Calculated properties

Q: What does PBEsol on r²SCAN+rVV10 geometries give for a slab model of the orthorhombic Pca21 ZrO2 (101) surface (free-standing, 8 cation layers) (polar axis [001], NH occupying surface O sites at a coverage of 3 per 37 Å² on each face) (remark: not checked against measurements; includes the effect of the field from its faces' net charge; the bare film is only metastable; it may have no barrier to the lower form; only metastable)?
A: The substitution energy relative to the clean slab, per O replaced by NH, with NH3 as reactant and H2O as by-product (negative if exothermic) is 0.883 eV.

Task: estimate the HSE06 + one-dimensional multiphonon theory result for C on N's site next to a vacancy of N in β-Si3N4 (P63/m) (on the N site with 3 Si neighbours at a mean 1.73 Å and the N site with 3 Si neighbours at a mean 1.74 Å, net spin 0 μB at charge +2 and 1 μB at charge +1, in a metastable form at charge +1) (remark: one charge is never the lowest (negative U); from an extrapolated curve; other routes probably dominate; depends on where the coupling is taken; such values missed their lab check badly, and real capture can be far faster).
Answer: electron capture cross-section σ_n at 300 K via direct multiphonon emission, defect charge q = +2 before capture 2.3e-20 cm², electron capture cross-section σ_n at 150 K via direct multiphonon emission, defect charge q = +2 before capture 1.7e-21 cm², electron capture cross-section σ_n at 450 K via direct multiphonon emission, defect charge q = +2 before capture 2.8e-19 cm², electron trapping coefficient at 300 K via direct multiphonon emission, trap charge state +2 prior to capture 3.2e-13 cm³/s and thermal activation energy of σ_n near 300 K, electron capture at q = +2 0.14 eV

Task: estimate the LAK on r²SCAN geometries result for an O atom (bonded to 2 Ga and 2 Zn; to 2 Ga and 1 Zn without the defect; 2.85 Å from the defect) at interstitial H (charge -1; as H on metal; nearest metals Zn at 1.6 Å, Zn at 1.9 Å, Zn at 2.7 Å, Ga at 2.9 Å and Zn at 3.3 Å) in a-In–Ga–Zn–O with cation ratio In:Ga:Zn = 1:3:6 (remark: such values missed their lab check; a learned potential made the glass; usually not the lowest form at this charge; includes a lasting rearrangement of the glass; the sign means little, as η is near 1).
Answer: ¹⁷O QCC (C_Q) -2.68 MHz

Task: estimate the HSE06 result for a Ga dangling bond (backed by three N) with added Cl near the interface of SiO2 on the polar faces of Al0.25Ga0.75N (0.6 Å into the Al0.25Ga0.75N from interface 1, the metal face, (0001), of Al0.25Ga0.75N against SiO2) (remark: one site in one model; the passivant also bonds to other atoms; this method missed its lab check).
Answer: isotropic hyperfine coupling constant A_iso of the 69Ga nucleus with the most spin density, charge state -1 4542.8 MHz

Task: estimate the TASK result for an N vacancy near the interface of Si3N4 on Si(111) (5.4 Å into the amorphous Si3N4 from interface 1, at a site bonded to 3 Si) (remark: one site in one model; one charge is only metastable; the defect moves or rebonds away from this site; the same calculation in HSE06 missed its lab check).
Answer: 0/-1 CTL with respect to the VBM of Si -0.69 eV

Task: estimate the rev-vdW-DF2//r²SCAN+rVV10 result for the reaction CaH* + F* → Ca vacancy + CaHF(g) at a top Ca atom (originally bonded to 7 F) on (111) CaF2 surface (simulation cell with a 1.52 nm² cross-section parallel to the surface) (remark: not checked against measurements).
Answer: energy cost of releasing the etch product from the surface into the gas phase 5.70 eV

Task: estimate the HSE06 on r²SCAN geometries result for an O atom (bonded to 3 Ga at 1.85 to 2.03 Å) in amorphous Ga2O3 (defect-free, quenched sample 7) (remark: such values missed their lab check; a learned potential made the glass).
Answer: ¹⁷O QCC (C_Q) 6.12 MHz

Q: What does r²SCAN on HSE06 geometries give for Ga on Si's site next to interstitial Li in alpha-quartz SiO2 (P3221) (charge +1, spin 1/2, about C1 symmetry, nucleus: O with 2 Si at 1.59 to 1.64 Å, 2.54 Å from the atom with the most spin) (remark: HSE06, which gave the structure, may spread the hole too far)?
A: The ¹⁷O NQCC is -4.71 MHz and the N↑ − N↓ in the atom's Voronoi cell is 0.075 electrons.

Q: What does r²SCAN give for an In atom (bonded to 5 O; to 6 O without the defect; 3.23 Å from the defect) at interstitial H (charge -1; as H on metal; nearest metals In at 1.8 Å, In at 1.9 Å, Zn at 2.9 Å, In at 3.0 Å and In at 3.2 Å) in amorphous In-Zn oxide (In:Zn = 2:1) (remark: such values missed their lab check, which had only other elements; a learned potential made the glass; usually not the lowest form at this charge)?
A: The ¹¹⁵In quadrupolar coupling constant C_Q is -261 MHz and the asymmetry parameter η of the electric field gradient tensor is 0.18.

Q: What does r²SCAN give for an interstitial Ta atom (Ta_i) in 3C-SiC (F-43m, No. 216) (lowest-energy state along the hop path) (remark: not checked against measurements)?
A: The relaxation volume at charge +4, Fermi level at the top of the valence band is 17.6 Å³ and the relaxation volume for q = +4, E_F at the CBM is 15.8 Å³.

Task: estimate the PBE0-D3(BJ)/SMD//B3LYP-D4 result for the hydrolysis of the Si–C bond of Si(OH)3-CH3 (a low-k organosilicate cluster model) in aqueous solution (microsolvated by 2 additional waters, in pure water, direct adduct-free channel) (remark: this method missed its lab check).
Answer: Gibbs free energy barrier at 25 °C (largest rise from the reactants or any preceding minimum) 207.1 kJ mol⁻¹ and log₁₀(k_TST/s⁻¹) per bond (pure H₂O, 25 °C) -23.5

Q: What does r²SCAN give for the phosphorus vacancy at the full screw dislocation in InP (F-43m, No. 216) (Burgers vector 1/2⟨110⟩, line along ⟨110⟩, core structure: glide set, reconstructed with a double period, one defect per 16.7 Å of line)?
A: The lowest-energy site to core center distance (q = +1) is 0.6 Å and the Voronoi excess volume, before segregation, of its most favourable core site at charge +1 is -3.9 %.